DFT results

cubic Cs₂KNiF₆(110) surface in Fm-3m, 9.4 Å thick layer | DFT (r2SCAN) | work function 5.6 eV
orthorhombic TaRh₂(001) surface in Cmcm, 3.9 Å thick layer | DFT (PBEsol) | work function 4.8 eV
hexagonal Cu₆InSn(11-20) surface in P-6m2, 13.6 Å thick layer | DFT (PBEsol) | work function 4.4 eV
orthorhombic WCr(001) surface in Imma, 17.0 Å thick layer | OFR2 | work function 4.8 eV
B19 WIr(110) surface, 10.5 Å thick layer | DFT (PBEsol) | work function 4.7 eV
BaMg₂Ge₂, thin (100)-oriented layer, about 9 Å thick, with aluminum in place of the outermost magnesium | hybrid DFT (HSE06) (remark: doubtful: this k-mesh is coarse for a metal) | work function 3.2 eV
tetragonal LuCuCoP₂(100) surface in I-4m2, 7.5 Å thick layer | DFT (PBEsol) | work function 4.0 eV
Sc3Cu in Pnma, (010) surface, 8.7 Å film | hybrid DFT (HSE06) (remark: doubtful) | work function 3.4 eV